Simulation summary

When the [TiF3(OH)(H2O)2]⁻ anion in water (octahedral, doublet) is calculated with ωB97M-V/SMD//B3LYP-D4 with no outer waters, the min. Ti-F Wiberg bond order (WBO) is 0.52, the highest titanium–fluorine Wiberg bond order is 0.58, the Ti–OH Wiberg bond index is 0.65, the minimum titanium–water Wiberg bond index is 0.19 and the largest Ti–O(water) Wiberg bond index is 0.21.